Simulation summary

(0001)-oriented wurtzite-type Al₀.₇₅Sc₀.₂₅N between Zr-terminated ZrB₂(0001) electrodes at zero bias (8 cation planes thick, ordered alloy with zigzag chains of the rarer cation, AlB2-type ZrB2 strained to fit the film, abrupt single-domain model, at the interface that the polarization points toward) was studied in r2SCAN+rVV10 (remark: not checked against measurements), where its N_contacts/A for Sc(film)–Zr(electrode) equals 8.4 per nm², its closest Sc(film)···Zr(electrode) contact equals 3.23 Å and its average Sc(film)–Zr(electrode) bond length equals 3.23 Å.